crystal & case & functional & remark & result \\
\hline
clean W(110) & reaction WOCl4 → WOCl3* + Cl* at a full inhibitor layer of aniline (bound by aniline → C6H6N* + ½ H2; 2.7 per nm²), simulation cell cross-section 1.48 nm² & rev-vdW-DF2//r²SCAN+rVV10 & not checked against measurements & adsorbed-product state energy with respect to the isolated reactants -1.76 eV \\
Ru(0001) surface covered by disordered RuO2 with 3.8 OH/nm² (Ru native-oxide model) & reaction HfCp(OMe)3 → Hf(C5H5)(OMe)2* + OMe* (HfCp(OMe)3 = (cyclopentadienyl)trimethoxohafnium), simulation cell cross-section 1.57 nm² & RPBE//r²SCAN+rVV10 & r2SCAN+rVV10 missed its lab check on barriers; includes a change of the surface's moments; includes a rearrangement of the surface; its electronic state is in doubt; one patch of a glass that a learned potential made; the saddle may be that of another motion & activation barrier from the adsorbed state 1.61 eV \\
bare Cu(111) & reaction Ru(EtCp)2 → Ru(EtCp)* + EtCp* (Ru(EtCp)2 = bis(ethylcyclopentadienyl)ruthenium) at a full inhibitor layer of imidazole (bound by imidazole → C3H3N2* + ½ H2; 6.1 per nm²), less one molecule per cell,, 1.48 nm² cell, gas at 10 Pa & transition-state theory on optB88-vdW//r²SCAN+rVV10 & not checked against measurements; a surface atom is drawn up, over an unknown barrier; from a constrained structure, not a true saddle; its electronic state is in doubt; with estimated vibrations & log k (base 10, k in s⁻¹) for the surface reaction from the adsorbed state at 250 °C -25.2 \\
amorphous WO3 with 4.1 OH/nm² (model of the native oxide on W) & reaction O-H* + Mo(NMe2)4 → O-Mo(NMe2)3* + HNMe2 (Mo(NMe2)4 = tetrakis(dimethylamido)molybdenum), simulation cell cross-section 1.46 nm² & rev-vdW-DF2//r²SCAN+rVV10 & r2SCAN+rVV10 missed its lab check on barriers; a lower path may exist; one patch of a glass that a learned potential made & activation barrier from the adsorbed state 0.18 eV; saddle-point energy relative to the isolated reactants -1.66 eV \\
hydroxylated monoclinic HfO2(-111), with 2.3 terminal OH and 2.3 bridging OH per nm² & reaction [C4H9S]* + HfCl4 → Cl* + [C4H9S]HfCl3* at a full inhibitor layer of butanethiol (bound by BuSH + OH* → C4H9S* + H2O; 3.8 per nm²), 1.31 nm² cell, gas at 10 Pa & transition-state theory on ωB97M-V//r²SCAN+rVV10 & not checked against measurements; from a constrained structure, not a true saddle; the top may be a constrained point on the way into the layer; the top of the way in, as none of the reaction's own was located; with estimated vibrations & Arrhenius activation energy of the reaction from the adsorbed state at 250 °C 0.80 eV; log k (base 10, k in s⁻¹) for the surface reaction from the adsorbed state at 250 °C 6.3; log10 of forward reaction events per site per second at 250 °C, disregarding the reverse reaction 3.1 \\
clean Mo(110) & reaction MoO2Cl2 → MoO2Cl* + Cl* at a full inhibitor layer of (dimethylamino)dimethyl(octyl)silane (bound by SiMe2(nOct)(NMe2) → SiC12H28N* + ½ H2; 2.6 per nm²), simulation cell cross-section 1.54 nm² & optB88-vdW//r²SCAN+rVV10 & not checked against measurements; the inhibitors move aside, over an unknown barrier; the top may be a constrained point on the way into the layer & saddle-point energy relative to the isolated reactants 0.68 eV \\
TiN(100) (clean surface) & reaction RuCpEt(CO)2 → Ru(C5H5)(CO)2* + Et* (RuCpEt(CO)2 = dicarbonyl(cyclopentadienyl)(ethyl)ruthenium) at a full inhibitor layer of acetylacetone (enol) (bound by Hacac → C5H7O2* + ½ H2; 3.4 per nm²), simulation cell cross-section 1.78 nm² & rev-vdW-DF2//r²SCAN+rVV10 & not checked against measurements; from a constrained structure, not a true saddle; its electronic state is in doubt & activation barrier from the adsorbed state 5.17 eV \\
amorphous Si3N4 with surface densities of 4.3 NH2 and 4.3 NH per nm² & reaction Ru(cymene)(chd) → Ru(cymene)* + chd (Ru(cymene)(chd) = (1,3-cyclohexadiene)(p-cymene)ruthenium), in-plane cell area 1.16 nm², pressure of the gas 10 Pa & transition-state theory on HSE06-D3(BJ)//r²SCAN+rVV10 & r2SCAN+rVV10 missed its lab check on sticking probabilities; a lower path may exist; its edge-sharing tetrahedra may be unusually reactive; one patch of a glass that a learned potential made; the slab has a lower form & log k (base 10, k in s⁻¹) for the surface reaction from the adsorbed state at 250 °C -16.9 \\
clean Ir(111) & reaction [C5H14NSi]* + MoO2Cl2 → Cl* + [C5H14NSi]MoO2Cl* at a full inhibitor layer of (dimethylamino)trimethylsilane (bound by SiMe3(NMe2) → SiC5H14N* + ½ H2; 1.9 per nm²), simulation cell cross-section 1.59 nm² & rev-vdW-DF2//r²SCAN+rVV10 & not checked against measurements & adsorbed-product state energy with respect to the isolated reactants 0.08 eV \\
amorphous SiO2 with 4.1 OH per nm², carrying the product of O-H* + CoCp2 → O-Co(C5H5)* + CpH & reaction Co(C5H5)* + H2 → CoH(C5H5)* + H* (with that H on an atom that held the fragment), 1.45 nm² cell & HSE06-D3(BJ)//r²SCAN+rVV10 & not checked against measurements; one patch of a glass that a learned potential made; the precursor's own reaction is doubtful; the slab has a lower form & adsorbed-product state energy with respect to the isolated reactants 0.67 eV \\
amorphous Si2N2O with 1.7 NH2, 3.4 OH and 3.4 NH per nm² & reaction O-H* + Mo(PhEt)2 → O-Mo(PhEt)(PhEt·H)* (Mo(PhEt)2 = bis(ethylbenzene)molybdenum), 1.18 nm² cell & ωB97M-V//r²SCAN+rVV10 & r2SCAN+rVV10 missed its lab check on barriers; a higher saddle may lie on the way; a lower path may exist; an unconfirmed saddle; its edge-sharing tetrahedra may be unusually reactive; one patch of a glass that a learned potential made; the slab has a lower form & activation barrier from the adsorbed state 1.78 eV; saddle-point energy relative to the isolated reactants 0.68 eV \\
adsorbate-free (010) face of NiSi (Miller indices referred to the Pnma cell with b shortest) & MoO2Cl2 adsorbed, in-plane cell area 1.13 nm², pressure of the gas 10 Pa & transition-state theory on r²SCAN+rVV10 & not checked against measurements; a structure isn't fully relaxed; includes a rearrangement of the surface; the adsorbed molecule has a nearly broken bond; the slab has a lower form & base-10 logarithm of the equilibrium fractional coverage of the intact adsorbate at 250 °C, without reactions 0.0 \\
θ-TaN(0001) bearing a full NH overlayer in the N sites of the following layer & MoCl5 adsorbed, simulation cell cross-section 0.89 nm² & r²SCAN+rVV10 & not checked against measurements; crowded by its periodic images; includes a change of the surface's moments; the adsorbed molecule is an ion & molecular adsorption energy, E(surface + molecule) − E(surface) − E(molecule) -2.15 eV \\
clean Co(0001) & reaction [C3H9O3Si]* + HfCl4 → Cl* + [C3H9O3Si]HfCl3* at a full inhibitor layer of trimethoxy(propyl)silane (bound by Si(nPr)(OMe)3 → SiC6H15O3* + ½ H2; 1.4 per nm²), less one molecule per cell,, in-plane cell area 1.47 nm², pressure of the gas 10 Pa & transition-state theory on rev-vdW-DF2//r²SCAN+rVV10 & not checked against measurements; a higher saddle may lie on the way; from a constrained structure, not a true saddle; with estimated vibrations & Arrhenius activation energy of the reaction from the adsorbed state at 250 °C 0.03 eV; log k (base 10, k in s⁻¹) for the surface reaction from the adsorbed state at 250 °C 12.9; common logarithm of the rate coefficient for the reverse process (per second) at 250 °C 8.5; log10 of the reactive sticking probability at 250 °C 0.0 \\
amorphous MoO3 with 4.1 OH/nm² (model of the native oxide on Mo) & MoO2Cl2 adsorbed on a full inhibitor layer of bis(dimethylamino)dimethylsilane (bound by SiMe2(NMe2)2 + H* → SiC4H12N* + C2H7N; 2.0 per nm²), simulation cell cross-section 1.46 nm² & r²SCAN+rVV10 & not checked against measurements; one patch of a glass that a learned potential made & molecular adsorption energy, E(surface + molecule) − E(surface) − E(molecule) -0.77 eV \\
a-Al2O3 with an OH site density of 7.2 sites/nm² & reaction MoCl5 → MoCl4* + Cl* at a full inhibitor layer of FC6H4NH2 (bound by FC6H4NH2 + OH* → C6H5NF* + H2O; 3.6 per nm²), simulation cell cross-section 1.11 nm² & r²SCAN+rVV10 & an unconfirmed saddle; one patch of a glass that a learned potential made; the slab has a lower form & Bader charge of the reacting Al atom at the transition state 2.57 e; Bader charge of the reacting O atom at the transition state -1.35 e; Bader charge of the reacting Mo atom at the transition state 1.98 e; Bader charge of the reacting Cl atom at the transition state -0.72 e \\
bare Ru(0001) & reaction C2F3O2* + H2 → CF3COOH + H* at a full inhibitor layer of CF3COOH (bound by CF3COOH → C2O2F3* + ½ H2; 6.3 per nm²), 1.57 nm² cell, gas at 10 Pa & transition-state theory on r²SCAN+rVV10 & this method missed its lab check on layers' densities and losses; the loss may only thin the layer & log10 of the site-normalized net reaction rate in s⁻¹ at 150 °C, with competing channels neglected -1.3; log10 of the site-normalized net reaction rate in s⁻¹ at 250 °C, with competing channels neglected -0.6; log10 of the site-normalized net reaction rate in s⁻¹ at 350 °C, with competing channels neglected -0.1; log10 of the site-normalized net reaction rate in s⁻¹ at 450 °C, with competing channels neglected 0.2 \\
a-Ta2O5 with an OH site density of 4.7 sites/nm² & reaction O-H* + Ru(cymene)(chd) → O-Ru(chd)(cymene·H)* (Ru(cymene)(chd) = (1,3-cyclohexadiene)(p-cymene)ruthenium), simulation cell cross-section 1.27 nm² & optB88-vdW//r²SCAN+rVV10 & r2SCAN+rVV10 missed its lab check on barriers; a lower path may exist; one patch of a glass that a learned potential made; the slab has a lower form & activation barrier from the adsorbed state 1.42 eV; saddle-point energy relative to the isolated reactants -0.21 eV \\
GaN(0001) with 75% of the surface Ga atoms bearing OH and 25% bearing H2O & reaction O-H* + MoCl5 → O-MoCl4* + HCl, simulation cell cross-section 1.05 nm² & optB88-vdW//r²SCAN+rVV10 & r2SCAN+rVV10 missed its lab check on barriers; a higher saddle may lie on the way; other bonds change too; the polar slab has an unscreened field; the slab has a lower form & saddle-point energy relative to the isolated reactants -0.70 eV \\